compound	space group	theory	result
K2NaSb	F-43m	MACE-MPA-0 (machine-learned potential)	shear modulus (Hill average) 6.31 GPa; Young's modulus (Hill average) 16.30 GPa; elastic constant C11 18.23 GPa; elastic constant C12 10.46 GPa; elastic constant C44 8.73 GPa; Poisson's ratio (Hill average) 0.292
BaSrGe	F-43m	PET-OMat-S (machine-learned potential)	shear modulus (Hill average) 9.99 GPa; Young's modulus (Hill average) 26.18 GPa; elastic constant C11 50.30 GPa; elastic constant C12 9.27 GPa; elastic constant C44 5.90 GPa; Poisson's ratio (Hill average) 0.310
CsTlK2I4	P2/m	LDA	shear modulus (Hill average) 6.94 GPa; Young's modulus (Hill average) 18.26 GPa; Poisson's ratio (Hill average) 0.316; longitudinal speed of sound in a polycrystal 2.403 km/s; transverse speed of sound in a polycrystal 1.246 km/s
BaCaMg2In2	P-3m1	PET-OMat-S (machine-learned potential)	shear modulus (Hill average) 16.86 GPa; Young's modulus (Hill average) 41.98 GPa; elastic constant C11 62.99 GPa; elastic constant C12 24.32 GPa; elastic constant C13 8.92 GPa; elastic constant C33 44.96 GPa
Cu2GaScTe4	I-4	MACE-MPA-0 (machine-learned potential)	shear modulus (Hill average) 12.42 GPa; Young's modulus (Hill average) 34.10 GPa; elastic constant C11 53.70 GPa; elastic constant C12 38.82 GPa; elastic constant C13 39.90 GPa; elastic constant C33 57.13 GPa
MgNi2In	P63/mmc	PBEsol	shear modulus (Hill average) 47.69 GPa; Young's modulus (Hill average) 125.6 GPa; energy relative to the Fm-3m structure 29.88 meV/atom; Poisson's ratio (Hill average) 0.317; longitudinal speed of sound in a polycrystal 4.984 km/s; transverse speed of sound in a polycrystal 2.579 km/s
Ti2VMoC4	R3m	SevenNet-l3i5 (machine-learned potential)	shear modulus (Hill average) 86.02 GPa; Young's modulus (Hill average) 233.5 GPa; elastic constant C11 452.1 GPa; elastic constant C12 172.0 GPa; elastic constant C13 192.3 GPa; elastic constant C33 431.9 GPa
Ti3RePt2	P4/mmm	PET-OMat-S (machine-learned potential)	shear modulus (Hill average) 72.57 GPa; Young's modulus (Hill average) 193.7 GPa; elastic constant C11 274.2 GPa; elastic constant C12 177.0 GPa; elastic constant C13 136.8 GPa; elastic constant C33 306.9 GPa
CsAsN2	Fd-3m	PBEsol	shear modulus (Hill average) 71.66 GPa; Young's modulus (Hill average) 177.5 GPa; elastic constant C11 165.1 GPa; elastic constant C12 86.99 GPa; elastic constant C44 107.5 GPa; Poisson's ratio (Hill average) 0.238
CuSbTe	Pnma	PET-OMAD-S (machine-learned potential)	shear modulus (Hill average) 17.27 GPa; Young's modulus (Hill average) 46.50 GPa; Poisson's ratio (Hill average) 0.346; longitudinal speed of sound in a polycrystal 3.436 km/s; transverse speed of sound in a polycrystal 1.667 km/s; elastic Debye temperature 183.9 K
TaNbCr4C4N2	Imm2	MACE-MPA-0 (machine-learned potential)	shear modulus (Hill average) 129.6 GPa; Young's modulus (Hill average) 336.5 GPa; highest zone-centre vibration of the computed cell 529.5 cm⁻¹; energy of mixing from NbCr2C2N and TaCr2C2N in the Amm2 structure 0.117 meV/atom; Poisson's ratio (Hill average) 0.299; longitudinal speed of sound in a polycrystal 7.348 km/s
LiAgAl2S4	I-4	PET-MAD-S 1.6 (machine-learned potential)	shear modulus (Hill average) 21.96 GPa; Young's modulus (Hill average) 58.07 GPa; elastic constant C11 74.52 GPa; elastic constant C12 41.04 GPa; elastic constant C13 46.90 GPa; elastic constant C33 71.68 GPa